Computed values

Q: What does rev-vdW-DF2 give for solid Ir(C5H7O3)3 (C5H7O3 has SMILES COC(=O)C=C(C)[O-]) (molecular crystal, space group P-1, 2 formula units per primitive cell, hypothetical packing copied from the Al analogue)?
A: The mean Ir-O bond length is 2.025 Å, the shortest intermolecular O-H contact is 2.33 Å, the shortest intermolecular H-H contact is 2.05 Å and the shortest intermolecular C-H contact is 2.84 Å.